Computed values

Task: estimate the PET-MAD-S 1.6 (machine-learned potential) result for Rb2NbSeBrCl4 [I4mm, no. 107].
Answer: elastic Debye temperature θD 150.7 K

Q: What does r²SCAN give for MgY2HfO6 [R-3, no. 148]?
A: The elastic Debye temperature θD is 483.1 K.

Q: What does PBEsol give for Mg4NbBiN6 [Cm]?
A: The elastic Debye temperature θD is 448.1 K.

Q: What does PBEsol give for Ca2WO5 [C2, no. 5]?
A: The elastic Debye temperature θD is 346.0 K.

Q: What does PBEsol give for La2Al2Se3S [Pm]?
A: The elastic Debye temperature θD is 317.6 K.

Task: estimate the LDA result for TaPt [P4/mmm, no. 123].
Answer: elastic Debye temperature θD 346.9 K

Q: What does CAM-B3LYP give for SrCaMgS3 [C2/c, no. 15]?
A: The elastic Debye temperature θD is 412.9 K.

Q: What does PBEsol give for RbKSc2S4 [P-6m2, no. 187]?
A: The elastic Debye temperature θD is 376.1 K.